Calculated properties

formula; space group; case; method; remark; mean in-plane tensile surface stress [N/m]
Ba4HfO6; R-3c, no. 167; (11-20) surface plane, 2 Ba termination above 2 O; r2SCAN; -; 0.5
BaZr(BO3)2 (barium zirconium borate); R-3c, no. 167; (0001) surface plane, half a plane of Ba termination above BO3; r2SCAN; -; -2.0
Cd2CuInS4; I-42m, no. 121; (101) surface plane, half a plane of Cu termination above S; r2SCAN; -; -0.2
Al5Mn3; I4/mmm, no. 139; (114) surface plane, Al5Mn3 termination above Al5Mn3; r2SCAN; -; 1.5
Ga4Sr; I4/mmm, no. 139; (101) surface plane, half a plane of Sr termination above Ga; r2SCAN; -; 0.9
GeY; Pnma, no. 62; (001) surface plane, Y termination above Ge; r2SCAN; -; 0.3
Ta5As4; I4/m; (310) surface, ending in As (out of TaAs) over Ta, As, Ta (out of TaAs) and Ta; r2SCAN; -; -0.3
B2Ir3Y; P6/mmm, no. 191; (0001) surface plane, half a plane of YB2 termination above 3 Ir; r2SCAN; -; -1.2
hexagonal lanthana; P-3m1, no. 164; (0001) surface plane, O termination above La; r2SCAN; -; 3.0
Ba5Bi3O; I4/mcm, no. 140; (100) surface plane, 2 Ba termination above Bi; r2SCAN+rVV10; -; 0.4
BeSe2Zn; Pna21, no. 33; (010) surface plane, Se termination above ZnBe, pattern: 1 of 2 that end so; r2SCAN; -; 0.3
Ni2Tb2Zn; Immm, no. 71; (001) surface plane, Tb termination above Ni2Zn; r2SCAN; -; 2.9
Ca3SiO; Pm-3m; (100) surface, ending in half a plane of Ca2O over CaSi; r2SCAN; The ionisation energy lies outside the usual range, so it may be wrong; 0.7
Co2Y3; Pnnm, no. 58; (100) surface plane, Y termination above Co; r2SCAN; -; 1.1
Al4C5Hf2; R-3m, no. 166; (01-15) surface plane, Al termination above 2 C; r2SCAN; -; 1.1
CuPd3Sc4; P4/mmm, no. 123; (100) surface plane, half a plane of Sc termination above Pd3Cu; r2SCAN; -; 0.4
LaIn3; Pm-3m; (111) surface, ending in LaIn3 over LaIn3; r2SCAN; -; 0.8
C15 Laves phase CeIr2; -; (110) surface plane, half a plane of Ir termination above CeIr; r2SCAN; -; 0.9
TmP5 (thulium pentaphosphide); P21/m, no. 11; (10-1) surface plane, 2 P termination above TmP2; r2SCAN; 4f levels left out; 0.3
Zr5Pt3; P63/mcm; (10-11) surface, ending in half a plane of ZrPt over Zr; r2SCAN; -; 1.6
AlBiO6Sr3; P21/c, no. 14; (010) surface plane, O termination above SrBi; r2SCAN; -; 0.8
C2CrSc; P63/mmc, no. 194; (0001) surface plane, half a plane of Sc termination above C; r2SCAN; -; 3.5
wurtzite CdSe; P63mc; (11-20) surface, ending in CdSe over CdSe; r2SCAN+rVV10; -; 0.3
AgCr2Te4; Fd-3m; (111) surface, ending in half a plane of Cr over Ag; r2SCAN+rVV10; -; 0.6
rock-salt AgF; Fm-3m; (100) surface, ending in AgF over AgF; r2SCAN; -; 1.4
Pd2RhTe4; C2/m, no. 12; (100) surface plane, Pd termination above Te; r2SCAN; -; -0.2
V (vanadium); Im-3m, no. 229; (211) surface plane, V termination above V; r2SCAN; -; 1.3
MnCoGe; Pnma; (001) surface, ending in Mn over Ge; r2SCAN; -; 0.5
AuBiPd2; Fm-3m, no. 225; (111) surface plane, half a plane of Bi termination above Pd; r2SCAN; -; 2.4
Al2Co3Si; P4/mmm, no. 123; (100) surface plane, half a plane of Al2Si termination above 3 Co; r2SCAN; -; 2.8
Cu2O5Y2; Pnma, no. 62; (100) surface plane, CuO2 termination above CuO2 and Y4O2; r2SCAN; -; 1.2
Ag6CoF12; R-3, no. 148; (10-11) surface plane, 2 F termination above Ag; r2SCAN; -; -0.4